Computed values

With HSE06, we obtain for Th$_{2}$La$_{2}$O$_{7}$ [R$\bar{3}$m, No. 166] a calculated band gap of 5.59 eV.
With r²SCAN, we obtain for the amorphous Ti$_{0.5}$Y$_{0.5}$O$_{1.07}$N$_{0.46}$/4H-SiC interface (remark: a learned potential made the glass) an insulator density of 4.41 g/cm³ and an insulator's optical permittivity of 5.06.
Calculations on a ZrTe$_{3}$(001)/monoclinic HfO$_{2}$(111) junction with r2SCAN+rVV10 yield a shortest distance across of 3.19 Å and an interface dipole of -0.870 eV.
Calculations on F-43m SiC(111)B on Pmc21 AlGaN2(010) [wurtzite (10-10)] with r2SCAN+rVV10 yield a work of separation of 3.23 J/m² and a shortest distance across of 1.62 Å.
Calculations on an Er$_{2}$O$_{2}$Se(01$\bar{1}$1)/Ho$_{2}$O$_{2}$Se(01$\bar{1}$1) junction with r2SCAN+rVV10 with HSE06 band edges (remark: 4f levels left out) yield a valence offset (film less substrate) of 0.0382 eV and a conduction offset (film less substrate) of 0.0496 eV.
With r²SCAN, we obtain for Ca3Ir on amorphous Al2O3 (remark: a learned potential made the glass) a work function of the parted electrode of 2.73 eV.
With r2SCAN+rVV10 with HSE06 band edges, we obtain for Fd-3m MgAl2O4(100) on I4/mcm Ba3TiS5(001) a valence offset (film less substrate) of -3.82 eV and a conduction offset (film less substrate) of 1.25 eV.
With r2SCAN with HSE06 band edges, we obtain for a TiAl/CdSe(10$\bar{1}$0) Schottky junction (remark: this method failed a lab check: a barrier's change between two contacts on one III–V crystal; this method failed a lab check: a barrier's change between two nitrides or other such compounds on Si or Ge) an electron barrier of -0.196 eV and a hole barrier of 1.61 eV.